Simulation summary

Task: estimate the r2SCAN meta-GGA result for an a-Al0.6Ga0.4O1.29N0.14/4H-SiC stack (remark: a learned potential made the glass).
Answer: insulator density 3.603 g/cm³ and insulator's optical permittivity 3.002

Task: estimate the r2SCAN+rVV10 with HSE06 band edges result for a Cu(100) contact to ML MoSSe (Se side down) (remark: this method failed a lab check: a barrier's change between two contacts, against spectra).
Answer: electron barrier 0.78 eV and hole barrier 1.168 eV